First-principles data

Zr₃Au₂Zn₄(001) surface in C2/m, 7.0 Å film by r2SCAN+SOC → E_vac − EF 4.1 eV
Pd2In in Pnma, (100) surface, 5.6 Å film by r²SCAN → E_vac − EF 4.4 eV
LaZr₂Ir₂(100) surface in I4/mmm, 4.5 Å film by PBEsol → E_vac − EF 3.5 eV
TiTaMoIr, (110)-oriented film, about 9 Å thick by PBEsol → E_vac − EF 4.7 eV
NiCuTe, (001) film, about 12 Å thick (on the ordered crystal's own axes), with Fe for the outermost Cu by MS-PBEl → E_vac − EF 4.0 eV
Zr₂Pd₂Au(001) surface in Cmcm, 4.9 Å film by HSE06 → E_vac − EF 3.9 eV
Ti₄IrRh(110) surface in P4/mmm, 8.6 Å film by r²SCAN → E_vac − EF 4.2 eV
La8Al2Ge in C2/m, (010) surface, 7.8 Å film by HSEsol → E_vac − EF 3.2 eV
FeSb2O6 in P42/mnm, (100) surface, 9.4 Å film by LDA → E_vac − EF 6.1 eV
Fe₅GaAl₄(110) surface in P4/mmm, 8.1 Å film by HSE06 (remark: doubtful) → E_vac − EF 4.7 eV
RhPt₅(100) surface in Cmmm, 7.8 Å film by r²SCAN → E_vac − EF 5.6 eV
PdNi2Sn4 in C2/m, (001) surface, 10.1 Å film by r²SCAN → E_vac − EF 4.4 eV
La2Ni3Si2 in C2/m, (100) surface, 9.5 Å film by r²SCAN → E_vac − EF 2.3 eV
NdRu₂Ge₂(100) surface in I4/mmm, 8.4 Å film by vdW-DF2 → E_vac − EF 4.1 eV
ZrTiSe2Te2, neutral Te-on-Se antisite in a sheet, 36-atom cell by PBEsol → E_vac − EF 5.0 eV
NbMo6 in R-3, (10-10) surface, 3.4 Å film by PBEsol → E_vac − EF 4.5 eV